Simulation summary

Crystal	Symmetry	System	Functional	Electronic DOS in a window of about ±0.4 eV centered on the Fermi energy [states/eV per atom]
Pt3Sn2	Pnma, orthorhombic	-	DFT (PBEsol)	0.385
CaNbSi2O7	C2, monoclinic	neutral H interstitial, calculated in a cell of 33 atoms	v2-sregTM	0.455
MgNi5Te6	P-31m, trigonal	-	MVS	0.623
Ti2ZnN MAX phase	-	Si incorporated on the Zn sublattice, substitution level 1/8	DFT (r2SCAN)	0.449